formula; symmetry; theory; Re(ε) at 633 nm; absorptive part ε_2 of the complex permittivity for 633 nm light
hexagonal ZrCu2Zn3 intermetallic; P63/mmc, #194; r2SCAN; -8.1; 19
cubic barium yttrium tin oxide Ba2YSnO6; Fm-3m, #225; r2SCAN; 2.4; 0.18